Simulation summary

| crystal | space group | theory | result |
|---|---|---|---|
| YNiSb | F-43m | DFT (r2SCAN) | elastic constant C$_{11}$ 205 GPa; elastic constant C$_{12}$ 44.8 GPa; elastic constant C$_{44}$ 51.1 GPa |
| PrVO4 | P21/c | DFT (r2SCAN) | volume per atom 14 Å3/atom |
| tetragonal Zr$_{3}$Ge$_{2}$ | P4/mbm, tetragonal | DFT (r2SCAN) | imaginary part of the interband dielectric function at 0.5 eV 48; imaginary part of the interband dielectric function at 0.75 eV 35; imaginary part of the interband dielectric function at 1 eV 27; imaginary part of the interband dielectric function at 1.25 eV 20; imaginary part of the interband dielectric function at 1.5 eV 19; imaginary part of the interband dielectric function at 2 eV 18 |
| rhombohedral Cs$_{4}$NiAs$_{2}$ | R$\bar{3}$m, rhombohedral | hybrid DFT (HSE06) | theoretical VBM–CBM gap 1.7 eV |
| tetragonal BaPdZn$_{2}$Ga | P4/mmm, tetragonal | DFT (r2SCAN) | density of electronic states at ε$_{F}$ 0.60 per eV per atom |
| triclinic (H$_{3}$O)Na$_{3}$(UO$_{2}$)$_{2}$(SeO$_{3}$)$_{4}$·H$_{2}$O | P$\bar{1}$, triclinic | r2SCAN+rVV10 | rigidity modulus 15.8 GPa; modulus of elasticity 40.6 GPa; Poisson ratio (ν) 0.29; crystallographic density D$_{x}$ 4.53 g/cm^3; bulk modulus of elasticity 30.4 GPa; A^U 1.3 |
| orthorhombic SrCa$_{2}$PbS$_{4}$ | Imma, orthorhombic | r2SCAN+rVV10 | m*$_{DOS}$ (electrons) 0.63 m_0; N$_{C}$ (300 K) 1.3e+19 cm^-3; E$_{CB2}$ − E$_{CB1}$ 0.01 eV; hole mass 0.90 m_0; hole DOS effective mass 2.2 m_0; effective density of states in the valence band at 300 K 8.1e+19 cm^-3 |
| monoclinic SrSb$_{2}$S$_{4}$ | P2$_{1}$/c, monoclinic | r2SCAN+rVV10 | volume per atom 25 Å3/atom |
| Co2MnTe6 | C2/m | r2SCAN+rVV10 | formation enthalpy -0.2 eV per atom |
| orthorhombic Mn$_{3}$Fe | Cmmm, orthorhombic | DFT (r2SCAN) | total magnetic moment per atom 0.0 μ_B/atom |
| tetragonal BaPdIn$_{3}$ | I4mm, tetragonal | DFT (r2SCAN) | Ba 5d PDOS at E$_{F}$ (states/eV/Ba atom) 0.56; Pd 4d PDOS at E$_{F}$ (states/eV/Pd atom) 0.23; In 5s PDOS at E$_{F}$ (states/eV/In atom) 0.063; In 5p PDOS at E$_{F}$ (states/eV/In atom) 0.44 |
| SrPd3Zn2 | P6/mmm | DFT (r2SCAN) | elastic constant C$_{11}$ 159 GPa; elastic constant C$_{12}$ 60.5 GPa; elastic constant C$_{13}$ 77.1 GPa; elastic constant C$_{33}$ 199 GPa; elastic constant C$_{44}$ 47.0 GPa |
| monoclinic YP$_{7}$ | P2$_{1}$/c, monoclinic | DFT (r2SCAN) | hydrostatic pressure coefficient of the energy gap -29.1 meV/GPa; theoretical dE_g/d ln V 1.83 eV; theoretical dE_g^dir/d ln V 0.97 eV; bulk modulus of elasticity 63.0 GPa |
| orthorhombic La$_{2}$PdAg$_{2}$ | Amm2, orthorhombic | DFT (r2SCAN) | Drude plasma frequency 3.44 eV; v$_{F}$,rms 4.47 ×10⁵ m/s; electrical resistivity times electron MFP 19.6 ×10⁻¹⁶ Ω m²; smallest principal plasma frequency 2.91 eV; largest intraband plasma frequency 3.83 eV; ρλ product along the best axis 15.9 ×10⁻¹⁶ Ω m² |
| tetragonal LaCo$_{4}$Ge$_{6}$ | I$\bar{4}$2m, tetragonal | DFT (r2SCAN) | ρλ along the worst axis 80.1 ×10⁻¹⁶ Ω m² |
| KY2AgS4 | Cmcm | DFT (r2SCAN) | volume per atom 24 Å3/atom |
| SrYPt2P2 | P-3m1 | DFT (r2SCAN) | real part of the dielectric constant at a wavelength of 633 nm -3.1; imaginary part of the dielectric constant at a wavelength of 633 nm 8.5 |
| LaNi3Cu9 | C2/m | DFT (r2SCAN) | bare conduction-electron plasma energy E$_{p}$ 3.77 eV; minimum unscreened plasma energy over polarizations 3.62 eV; position of the lowest plasmon resonance 8.91 eV; −ε′/ε″ (633 nm) 0.30; solar absorptivity of the opaque material 36 %; luminous transmittance of a 10 nm thick film 23 % |
| tetragonal Rh$_{4}$Pt$_{5}$Zn | P4/mmm, tetragonal | DFT (r2SCAN) | incompressibility 250 GPa |
| rhombohedral Ba$_{3}$LaInO$_{6}$ | R$\bar{3}$c, rhombohedral | DFT (r2SCAN) | elastic constant C$_{11}$ 140 GPa; elastic constant C$_{12}$ 61.6 GPa; elastic constant C$_{13}$ 50.4 GPa; elastic constant C$_{33}$ 220 GPa; elastic constant C$_{44}$ 36.1 GPa; elastic constant C$_{14}$ 5.1 GPa |
| NiPtTaO6 | P42nm | r2SCAN+U | 3d-projected electron count per Ni site in the occupied bands 8.1; normalized first moment of the occupied Ni 3d projected density of states about E$_{F}$ -2.89 eV; 5d-projected electron count per Pt site in the occupied bands 7.3; normalized first moment of the occupied Pt 5d projected density of states about E$_{F}$ -4.38 eV; 5d-projected electron count per Ta site in the occupied bands 2.3; normalized first moment of the occupied Ta 5d projected density of states about E$_{F}$ -4.45 eV |
| trigonal KNpCl$_{6}$ | P$\bar{3}$1c, trigonal | r2SCAN+rVV10 | volume per atom 31 Å3/atom |
| tetragonal Sc$_{3}$SiN | P4/mbm, tetragonal | DFT (r2SCAN) | Sc 3d PDOS at E$_{F}$ (states/eV/Sc atom) 0.88; Si 3p PDOS at E$_{F}$ (states/eV/Si atom) 0.10; N 2p PDOS at E$_{F}$ (states/eV/N atom) 0.054 |
| tetragonal LaMn$_{2}$P$_{2}$ | I4/mmm, tetragonal | DFT (r2SCAN) | highest spin moment in any atom-centred sphere 3.48 μ_B |
| hexagonal NiCu | P6$_{3}$/mmc, hexagonal | DFT (r2SCAN) | reflectance at 450 nm 60 %; reflectance at 550 nm 64 %; reflectance at 633 nm 67 %; reflectance at 650 nm 67 % |
| orthorhombic Cs$_{2}$P$_{2}$Se$_{6}$ | Immm, orthorhombic | r2SCAN+rVV10 | volume per atom 32 Å3/atom |
| tetragonal MnZnGe | I4/mmm, tetragonal | DFT (r2SCAN) | highest spin moment in any atom-centred sphere 3.29 μ_B; stabilization energy of the best altermagnetic state over the best competing magnetic state -108 meV per magnetic atom |
| HgSn4Br8 | C2/m | r2SCAN+rVV10 | average atomic basin volume of mercury from Bader analysis 50.7 Å3; average atomic basin volume of tin from Bader analysis 26.0 Å3; average atomic basin volume of bromine from Bader analysis 35.5 Å3 |
| tetragonal Ni$_{15}$IrZn$_{4}$ | P4/mmm, tetragonal | DFT (r2SCAN) | Drude plasma frequency 3.92 eV; v$_{F}$,rms 3.08 ×10⁵ m/s; electrical resistivity times electron MFP 12.2 ×10⁻¹⁶ Ω m²; smallest principal plasma frequency 3.21 eV; largest intraband plasma frequency 4.23 eV; ρλ product along the best axis 9.98 ×10⁻¹⁶ Ω m² |
| BaY2Te4 | Pnma | r2SCAN+rVV10 | 5p-projected electron count per Ba site in the occupied bands 6.0; centroid of the occupied Ba 5p PDOS (E$_{VBM}$ = 0) -13.31 eV; 4d-projected electron count per Y site in the occupied bands 1.8; 5s-projected electron count per Te site in the occupied bands 1.7; centroid of the occupied Te 5s PDOS (E$_{VBM}$ = 0) -10.37 eV; 5p-projected electron count per Te site in the occupied bands 4.8 |
| InW2O2F6 | Cm | r2SCAN+U | formation enthalpy -2.4 eV per atom |
| tetragonal Ca$_{2}$Ir$_{3}$PdGe$_{4}$ | P$\bar{4}$m2, tetragonal | DFT (r2SCAN) | bandwidth of hyperbolic dispersion 0.00 eV; mean imaginary dielectric constant ε₂ due to interband transitions at wavelengths of 800 to 2500 nm 48 |